formula; system; method; remark; result
non-crystalline Si₄O₅N₂; one NH3 molecule, in the ring of 6 Si, 1 N and 5 O forming one cell's limiting constriction, whose centre lies 1.67 Å from the nearest atom of the undistorted network, shortest contact 1.78 Å for H···O; PBE0-D3(BJ) on r2SCAN+rVV10 geometries; "not checked against measurements; a learned potential made the glass"; "permeation barrier (highest point on the lowest-barrier path through the glass, relative to the free gas) 0.94 eV; diffusion activation energy ED (maximum along the most favourable pathway through the glass, measured from the most stable site) 1.91 eV"
amorphous carbon-doped silicon oxide (SiCOH) with a methyl/Si molar ratio of two thirds (represented by Si₂₇C₁₈O₄₅H₅₄); one HCl molecule, single-cell bottleneck, center-to-nearest-atom distance 2.34 Å in the pristine glass, closest gas–glass approach 1.97 Å between H and H; r2SCAN+rVV10; "not checked against measurements; the glass is a bond-switching model; one of the path's saddles is unconfirmed, so the barrier may be too low; a lower path may be missing; the top is approximate, as no saddle converged"; "permeation barrier (highest point on the lowest-barrier path through the glass, relative to the free gas) -0.07 eV; diffusion activation energy ED (maximum along the most favourable pathway through the glass, measured from the most stable site) 0.37 eV; ZPE correction to the permeation barrier 0.03 eV"
low-density amorphous SiO₂; one CH4 molecule, single-cell bottleneck in a ring containing 8 silicon and 8 oxygen atoms, center-to-nearest-atom distance 2.62 Å in the pristine glass, closest approach 2.31 Å between H and O; PBE0-D3(BJ) on r2SCAN+rVV10 geometries; "not checked against measurements; the glass is a bond-switching model"; "permeation barrier (highest point on the lowest-barrier path through the glass, relative to the free gas) 0.09 eV; diffusion activation energy ED (maximum along the most favourable pathway through the glass, measured from the most stable site) 0.45 eV"
threefold-coordinated (sp²) amorphous BN; one Xe atom, at the bottleneck found in one amorphous cell, encircled by 7 B and 7 N atoms, centered 1.55 Å from the closest unperturbed network atom, Xe and B making the closest contact at 2.44 Å; PBE0-D3(BJ) on r2SCAN+rVV10 geometries; "not checked against measurements; the glass is a bond-switching model; bonds of the glass change"; "permeation barrier (highest point on the lowest-barrier path through the glass, relative to the free gas) 6.24 eV; diffusion activation energy ED (maximum along the most favourable pathway through the glass, measured from the most stable site) 6.38 eV"
non-crystalline Si₂N₂O; one triplet O2 molecule, at one supercell's bottleneck, with a closest O–N contact of 2.22 Å and its centre 1.54 Å from the nearest atom of the empty host; r2SCAN+rVV10; "not checked against measurements; a learned potential made the glass; the search can miss sites where the gas takes an electron or reacts; for the intact gas, which may also react with the glass; the gas reacts beyond the saddle"; "permeation barrier (highest point on the lowest-barrier path through the glass, relative to the free gas) 3.38 eV; diffusion activation energy ED (maximum along the most favourable pathway through the glass, measured from the most stable site) 3.08 eV; ZPE correction to the permeation barrier 0.06 eV"
amorphous carbon hydrogenated to 36 at.% H (model composition C₉₆H₅₄); one CO2 molecule, at one supercell's bottleneck, with a closest C–H contact of 1.78 Å and its centre 1.74 Å from the nearest atom of the empty host; rev-vdW-DF2 on r2SCAN+rVV10 geometries; "not checked against measurements; the glass is a bond-switching model; for the intact gas, which may also react with the glass"; "permeation barrier (highest point on the lowest-barrier path through the glass, relative to the free gas) 2.29 eV; diffusion activation energy ED (maximum along the most favourable pathway through the glass, measured from the most stable site) 2.66 eV"
Si₃₆F₈O₆₈ model of FSG (SiOF) containing 7 atom % F; one Kr atom, single-cell bottleneck in a ring containing 8 silicon and 8 oxygen atoms, center-to-nearest-atom distance 2.41 Å in the pristine glass, closest approach 2.83 Å between Kr and O; PBE0-D3(BJ) on r2SCAN+rVV10 geometries; "not checked against measurements; the glass is a bond-switching model"; "permeation barrier (highest point on the lowest-barrier path through the glass, relative to the free gas) 0.79 eV; diffusion activation energy ED (maximum along the most favourable pathway through the glass, measured from the most stable site) 1.08 eV"
amorphous SiO₂ with one OH group per six Si atoms (Si₃₆O₇₅H₆ model); one CH4 molecule, single-cell bottleneck in a ring containing 10 silicon and 10 oxygen atoms, center-to-nearest-atom distance 2.37 Å in the pristine glass, closest approach 2.02 Å between H and O; r2SCAN+rVV10; "not checked against measurements; the glass is a bond-switching model"; "permeation barrier (highest point on the lowest-barrier path through the glass, relative to the free gas) 0.76 eV; diffusion activation energy ED (maximum along the most favourable pathway through the glass, measured from the most stable site) 1.11 eV; ZPE correction to the permeation barrier 0.11 eV"
P2O5-SiO2 glass with an atomic ratio Si:P of 8:1 (model composition Si₃₂P₄O₇₄); one Kr atom; r2SCAN+rVV10; "not checked against measurements; the glass is a bond-switching model; in some cells the gas only turns or shifts at the saddle, or counted from a lower form of the glass"; "median activation energy of permeability for 5 model cells (peak of the lowest-barrier path across the glass, gas-phase reference) 1.50 eV; ZPE-corrected permeation barrier (highest point on the lowest-barrier path through the glass, relative to the free gas, median of 5 cells) 1.51 eV; median diffusion barrier over 5 cells (highest point on the lowest-barrier path through the glass, relative to the lowest-energy site) 1.70 eV; ZPVE-corrected diffusion energy barrier (top of the easiest percolation path through the glass, lowest-energy site taken as zero, median over 5 cells) 1.71 eV"
borophosphosilicate glass (BPSG) with 3 B and 2 P atoms per 14 Si atoms (Si₂₈B₆P₄O₇₅ cell); one H2 molecule; PBE0-D3(BJ) on r2SCAN+rVV10 geometries; "not checked against measurements; the glass is a bond-switching model; in some cells one of the path's saddles is unconfirmed, so the barrier may be too low"; "median activation energy of permeability for 5 model cells (peak of the lowest-barrier path across the glass, gas-phase reference) 0.23 eV; median diffusion barrier over 5 cells (highest point on the lowest-barrier path through the glass, relative to the lowest-energy site) 0.38 eV"
hydrogenated amorphous silicon, with 10% H (modelled as H12Si108); one HF molecule, at one cell's bottleneck, in a ring of 11 Si atoms, centred 1.46 Å from the nearest atom of the undisturbed glass, closest contact H to H 1.22 Å; rev-vdW-DF2 on r2SCAN+rVV10 geometries; "not checked against measurements; a learned potential made the glass; for the intact gas, which may also react with the glass; a lower path may be missing"; "permeation barrier (highest point on the lowest-barrier path through the glass, relative to the free gas) 1.10 eV; diffusion activation energy ED (maximum along the most favourable pathway through the glass, measured from the most stable site) 1.30 eV"
organosilicate glass (SiCOH) with CH2 as a quarter of its bridges (modelled as Si32C16O48H32); one HCl molecule; r2SCAN on r2SCAN+rVV10 geometries; "not checked against measurements; the glass is a bond-switching model; in some cells the top is approximate, as no saddle converged, or what the saddle joins is unconfirmed, or the barrier is only a lower bound for its path, or a lower path may be missing"; "median activation energy of permeability for 5 model cells (peak of the lowest-barrier path across the glass, gas-phase reference) 0.91 eV; median diffusion barrier over 5 cells (highest point on the lowest-barrier path through the glass, relative to the lowest-energy site) 1.13 eV"
non-crystalline Al₂O₃; one Kr atom, single-cell bottleneck in a ring containing 5 aluminum and 5 oxygen atoms, center-to-nearest-atom distance 1.26 Å in the pristine glass, closest approach 2.41 Å between Kr and O; r2SCAN+rVV10; "not checked against measurements; a learned potential made the glass; bonds of the glass change"; "permeation barrier (highest point on the lowest-barrier path through the glass, relative to the free gas) 6.15 eV; diffusion activation energy ED (maximum along the most favourable pathway through the glass, measured from the most stable site) 4.49 eV; ZPE correction to the permeation barrier 0.03 eV"
a-SiC:H with 42 at.% H (modeled as Si₄₀C₄₄H₆₀); one N2 molecule; PBE0-D3(BJ) on r2SCAN+rVV10 geometries; "not checked against measurements; the glass is a bond-switching model; in some cells the top is approximate, as no saddle converged"; "median activation energy of permeability for 5 model cells (peak of the lowest-barrier path across the glass, gas-phase reference) 1.88 eV; median diffusion barrier over 5 cells (highest point on the lowest-barrier path through the glass, relative to the lowest-energy site) 1.73 eV"
non-crystalline HfSiO₄; one triplet O2 molecule, bottleneck of a single cell, ring of 2 Hf + 6 Si + 8 O, center 1.45 Å from nearest unperturbed host atom, min. contact O–O 2.42 Å; r2SCAN+rVV10; "not checked against measurements; a learned potential made the glass; bonds of the glass change; the search can miss sites where the gas takes an electron or reacts"; "permeation barrier (highest point on the lowest-barrier path through the glass, relative to the free gas) 0.74 eV; diffusion activation energy ED (maximum along the most favourable pathway through the glass, measured from the most stable site) 1.08 eV; ZPE correction to the permeation barrier 0.05 eV"
organosilicate glass (SiCOH) with one methyl group to three Si (modelled as Si30C10O55H30); one NH3 molecule, at one cell's bottleneck, in a ring of 10 Si and 10 O atoms, centred 0.9 Å from the nearest atom of the undisturbed glass, closest contact H to O 2.10 Å; rev-vdW-DF2 on r2SCAN+rVV10 geometries; "not checked against measurements; the glass is a bond-switching model; a lower path may be missing"; "permeation barrier (highest point on the lowest-barrier path through the glass, relative to the free gas) 0.40 eV; diffusion activation energy ED (maximum along the most favourable pathway through the glass, measured from the most stable site) 0.81 eV"